First-principles data

Crystal; Space group; Case; Theory; Result
Zr2SeTe3; P3m1; I substituting for Te (site 1 of 3), under -0.5% of biaxial strain in the (0001) plane, 8.33% I; rev-vdW-DF2; calculated electronic gap between occupied and empty levels 0.000 eV
Hg2Zn3SeTe4; Imm2; -; SevenNet-0 (machine-learned potential); formation enthalpy -0.4 eV atom⁻¹